DFT results

## tetragonal Li2SrSnS4 (space group I-42m)
r²SCAN, of the electrons alone, at long wavelengths results
index of refraction (n): 2.158
birefringence Δn: 0.026

## monoclinic PdPS (palladium phosphide sulfide) (space group P2_1/c)
r²SCAN, of the electrons alone results
index of refraction (n): 3.860
birefringence Δn: 0.762

## Li3MgZrN3 (space group R3m)
r²SCAN, of the electrons alone, at long wavelengths results
index of refraction (n): 2.458
birefringence Δn: 0.327

## rhombohedral LiSnP (space group R3m)
r²SCAN, of the electrons alone results
index of refraction (n): 2.918
birefringence Δn: 0.694

## trigonal LaThTaO6 (space group P321)
r²SCAN, of the electrons alone, at long wavelengths results
index of refraction (n): 2.075
birefringence Δn: 0.001

## trigonal LaAgCdP2 (space group P3m1)
r²SCAN, of the electrons alone, at long wavelengths results
index of refraction (n): 3.640
birefringence Δn: 0.043

## orthorhombic Cs3Pb2F7 (space group Cmc2_1)
r²SCAN, of the electrons alone, at long wavelengths results
index of refraction (n): 1.613
birefringence Δn: 0.024

## triclinic SrS4O13 (space group P1)
r²SCAN, of the electrons alone, at long wavelengths results
index of refraction (n): 1.474
birefringence Δn: 0.089

## tetragonal Li2CaHfF8 (space group I-4)
r²SCAN, of the electrons alone results
index of refraction (n): 1.496
birefringence Δn: 0.022

## monoclinic Cs3GaWO6 (space group P2)
r²SCAN, of the electrons alone, at long wavelengths results
index of refraction (n): 1.673
birefringence Δn: 0.025

## rock-salt AgCl (space group Fm-3m)
r²SCAN, of the electrons alone, at long wavelengths results
index of refraction (n): 2.127
birefringence Δn: 0.000
experiment: refractive index = 2 (rounded)

## cubic ZrOsTe (space group F-43m)
r²SCAN, of the electrons alone results
index of refraction (n): 4.137
birefringence Δn: 0.000

## K3Na(SO4)2 (space group P-3m1)
r²SCAN, of the electrons alone, at long wavelengths results
index of refraction (n): 1.508
birefringence Δn: 0.013
experiment: refractive index = 1.498 (aphthitalite, at 589 nm, along c), size of the birefringence = 0.006 (glaserite)

## hexagonal CsCdF3 (cesium cadmium fluoride) (space group P6_3/mmc)
r²SCAN, of the electrons alone, at long wavelengths results
index of refraction (n): 1.502
birefringence Δn: 0.030

## orthorhombic LiAgCl2 (space group Pmn2_1)
r²SCAN, of the electrons alone, at long wavelengths results
index of refraction (n): 1.720
birefringence Δn: 0.026

## hexagonal CaMoN2 (space group P6_3/mmc)
r²SCAN, of the electrons alone, at long wavelengths results
index of refraction (n): 3.620
birefringence Δn: 1.153

## cinnabar mercury telluride (space group P3_121)
r²SCAN, of the electrons alone, at long wavelengths results
index of refraction (n): 3.496
birefringence Δn: 0.552
experiment: HgTe (F-43m): refractive index = 3.7

## monoclinic WO3 (tungsten trioxide) (space group Cc)
HSE06, of the electrons alone, at long wavelengths results
index of refraction (n): 1.993
birefringence Δn: 0.025
experiment: WO3 (P21/c): refractive index = 2.5 (single crystal, 298 K, mean of principal indices, modified Chaulnes method), size of the birefringence = 0.42 (single crystal, 298 K, maximum birefringence, modified Chaulnes method)

## rhombohedral CsAgCl2 (space group R-3m)
r²SCAN, of the electrons alone, at long wavelengths results
index of refraction (n): 1.778
birefringence Δn: 0.047

## Na2PbSCl2 (space group I4/mmm)
r²SCAN, of the electrons alone, at long wavelengths results
index of refraction (n): 2.416
birefringence Δn: 0.844

## H-LaBO3 (space group P21/m)
r²SCAN, of the electrons alone, at long wavelengths results
index of refraction (n): 1.867
birefringence Δn: 0.149
experiment: LaBO3 (Pnma): refractive index = 1.8 (at 589 nm, least principal value)

## tetragonal LiBiS2 (space group I4_1/amd)
r²SCAN, of the electrons alone, at long wavelengths results
index of refraction (n): 3.925
birefringence Δn: 1.380

## cubic Ra2AuSb (space group Fm-3m)
r²SCAN, of the electrons alone, at long wavelengths results
index of refraction (n): 3.669
birefringence Δn: 0.000

## CaBeBr4 (space group Cmcm)
r²SCAN, of the electrons alone results
index of refraction (n): 1.754
birefringence Δn: 0.026